Computed values

Q: What does PBEsol on HSE06 geometries give for As_Si-Al_Si in low quartz (silicon dioxide) (charge +1, spin 1/2, about C1 symmetry, nucleus: O with 1 Si at 1.60 Å and 1 Al at 1.68 Å, 2.77 Å from the atom with the most spin) (remark: HSE06, which gave the structure, may spread the hole too far)?
A: The isotropic ¹⁷O hyperfine constant A_iso is -2.60 MHz, the ¹⁷O anisotropic hfi parameter (A∥ − a)/2 is -18.5 MHz, the CQ(¹⁷O) is -2.76 MHz and the ∫(ρ↑ − ρ↓) dV over the atom's Voronoi cell is 0.121 electrons.

Task: estimate the HSE06 hybrid DFT result for V_O-V_O in sapphire (aluminum oxide) (charge +1, spin 1/2, about Ci symmetry, nucleus: O with 4 Al at 1.85 to 2.00 Å, 1.95 Å from the atom with the most spin, mean of 2 alike).
Answer: isotropic ¹⁷O hyperfine constant A_iso -21.9 MHz, ¹⁷O anisotropic hfi parameter (A∥ − a)/2 -3.52 MHz, CQ(¹⁷O) 2.86 MHz, η 0.72, ∫(ρ↑ − ρ↓) dV over the atom's Voronoi cell 0.024 electrons and site-projected net spin of s character (PAW sphere) 0.002 electrons

Task: estimate the PBEsol on HSE06 geometries result for Ti on Hf's site next to a vacancy of O in monoclinic HfO2 (space group P21/c) (charge 0, spin 1, on the O site with 3 Hf at a mean 2.08 Å, about C1 symmetry, nucleus: O with 3 Hf at 2.05 to 2.10 Å, 3.65 Å from the atom with the most spin).
Answer: isotropic ¹⁷O hyperfine constant A_iso -3.33 MHz, ¹⁷O anisotropic hfi parameter (A∥ − a)/2 -1.08 MHz, CQ(¹⁷O) 0.76 MHz and ∫(ρ↑ − ρ↓) dV over the atom's Voronoi cell 0.031 electrons

Q: What does DD-PBE0 on HSE06 geometries give for gallium-site vanadium in IGZO (space group P2/m) (Ga and Zn ordered in rows, charge +1, spin 1/2, about Cs symmetry, nucleus: O with 1 V at 1.86 Å, 1 Ga at 1.93 Å and 1 Zn at 2.04 Å, 1.86 Å from the atom with the most spin, mean of 2 alike)?
A: The isotropic ¹⁷O hyperfine constant A_iso is 1.40 MHz, the ¹⁷O anisotropic hfi parameter (A∥ − a)/2 is -5.90 MHz, the CQ(¹⁷O) is 5.18 MHz and the ∫(ρ↑ − ρ↓) dV over the atom's Voronoi cell is 0.020 electrons.